First-principles data

| compound | space group | case | functional | remark | result | measured |
|---|---|---|---|---|---|---|
| Ga₃Mo₂ | P4/mbm | (1 0 0) face | r2SCAN | perhaps lowered by a distortion | surface energy 0.9 J m-2 | - |
| HgTa₃₆Si₁₇C₁₈ | P-6m2 | - | r2SCAN | - | ρ 12.37 g/cc; energy of cohesion 7.54 eV/atom; DOS at EF 0.282 per eV per atom | - |
| Hf₂Si₃Te | Cmcm | - | r2SCAN+rVV10 | - | ρ 8.22 g/cc; formation energy with respect to competing phases -4 meV atom⁻¹; energy of cohesion 5.76 eV/atom; DOS at EF 0.19 per eV per atom | - |
| Co₄Zr₃Ge₂Si₂ | Immm | - | r2SCAN | - | G 110 GPa; elastic modulus 268 GPa | - |
| AlSiSe | R-3m | (0001) surface, against: TiO2 | band alignment (HSE06, as a correction to r2SCAN+rVV10) | - | ΔEc vs rutile TiO₂ (HSE06, most stable face) 1.45 eV; hole barrier Φh from rutile TiO₂ at the HSE06 level -3.07 eV; HSE06 barrier height min(Φe, Φh) from TiO₂ (rutile) -3.07 eV | - |
| Th₂LaKTe₄ | R-3m | (01-18) face | PBEsol | - | work function Φ 2.9 eV | - |
| silica (SiO₂) | Ia-3d | - | r2SCAN | - | G 30 GPa; elastic modulus 80 GPa | SiO2 (amorphous, fused quartz): Young's modulus = 70 GPa; SiO2 (amorphous, vitreous): shear modulus = 31 GPa (298 K) |
| Hf₄SiN₃ | P6₃/mmc | (10-12) face | r2SCAN | - | work function Φ 3.4 eV | - |